DFT-PBE run on CuCoSeTe in No. 160 finished: electronic DOS in a window of about ±0.2 eV centered on the Fermi energy = 0.678 states/eV per atom, Fermi-surface average of v_F = 3.551 10⁵ m/s
GFN1-xTB (tight binding) run on InAlPAs in No. 156, +1% biaxial strain in the (0001) plane (remark: without LO-TO splitting) finished: highest Γ-point phonon frequency = 405 cm^-1
DFT-PBEsol run on Pb3Se2Te in No. 164 finished: volume per atom = 29.9 A^3/atom
DFT-PBEsol run on YGaS2H2 in No. 25, on the lattice of YGaSe2H2 finished: electronic DOS in a window of about ±0.2 eV centered on the Fermi energy = 0.419 states/eV per atom